First-principles data

HSE06 on r²SCAN geometries gives an O atom (bonded to 1 In, 1 Ga and 2 Zn; 3.66 Å from the defect) at an O vacancy (charge 0; the missing O was bonded to 1 In and 2 Zn; nearest metals Zn at 1.4 Å, In at 1.7 Å, Zn at 1.8 Å, In at 3.2 Å and Zn at 3.5 Å) in non-crystalline InGaZnO4 formed by cooling at 270 kelvin per picosecond (remark: such values missed their lab check; a learned potential made the glass; the structure isn't a minimum in HSE06) a NQCC C_Q for ¹⁷O of -2.98 MHz.

HSE06 on r²SCAN geometries gives an O atom (bonded to 2 In and 2 Zn at 2.08 to 2.22 Å) in amorphous oxide with a metal composition of In:Ga:Zn = 2:1:1 (defect-free, melt-quenched sample 2) (remark: such values missed their lab check; a learned potential made the glass) a NQCC C_Q for ¹⁷O of 2.21 MHz.

LAK on r²SCAN geometries gives an O atom (bonded to 2 In and 1 Ga; 3.17 Å from the defect) at an O vacancy (charge 0; the missing O was bonded to 1 In, 2 Ga and 1 Zn; nearest metals Ga at 1.6 Å, In at 1.7 Å, Ga at 2.5 Å, Zn at 2.6 Å and In at 3.8 Å) in amorphous oxide with a metal composition of In:Ga:Zn = 1:2:1 (remark: such values missed their lab check; a learned potential made the glass) a NQCC C_Q for ¹⁷O of 3.11 MHz.